Calculated properties

According to rev-vdW-DF2, the reaction RuO2* → RuO* + O* on Ru(0001) precovered with 3.9 CO per nm² (1.02 nm² cell) (remark: this method missed its lab check on clean surfaces' barriers; any barrier to entering the layer is left out) has an energy of the activated complex relative to the reactant in the gas phase of -4.31 eV.

According to rev-vdW-DF2, the reaction Al(CH3)2(Cp)* → Al(CH3)2* + (Cp)* on Al-terminated Al3Ti(110) (remark: this method missed its lab check; a reactant or product has no intact minimum) has an energy of the activated complex relative to the reactant in the gas phase of -0.55 eV.

According to RPBE//rev-vdW-DF2, the reaction Ru(dmbd)(CO)3* → Ru(CO)3* + dmbd* on Al-terminated RuAl(100) (dmbd: 2,3-dimethylbutadiene) (remark: DFT didn't follow the whole path) has an energy of the activated complex relative to the reactant in the gas phase of 0.55 eV.

According to r²SCAN+rVV10//rev-vdW-DF2, the reaction RhCp(CO)2* → Rh(cyclo[CCHCHCHCH])(CO)2* + H* on Rh(211) (remark: the same calculation in rev-vdW-DF2 missed its lab check; the barrier may be too low, as DFT didn't follow the whole path; it probably has a faster way to split; the slab's lower magnetic state isn't used) has an energy of the activated complex relative to the reactant in the gas phase of -4.85 eV.